First-principles data

DFT (r2SCAN) gives a Ga atom (bonded to 4 O; 3.76 Å from the defect) at an O vacancy holding one H (charge +1; as H on metal; the missing O was bonded to 1 In and 2 Zn; nearest metals Zn at 1.8 Å, In at 2.2 Å, Zn at 2.9 Å, Ga at 3.1 Å and Ga at 3.2 Å) in InGaZnO4 (amorphous, low density, 5.24 g/cm³) (remark: such values missed their lab check; a learned potential made the glass) a quadrupole coupling C_Q of ⁷¹Ga of 17.5 MHz and a field-gradient asymmetry η of 0.74. r2SCAN with semicore states predicts that a Ga atom (bonded to 4 O at 1.80 to 1.84 Å) in Ga2O3 (amorphous) (defect-free, quenched sample 4) (remark: such values missed their lab check; a learned potential made the glass) has a quadrupole coupling C_Q of ⁷¹Ga of 14.9 MHz.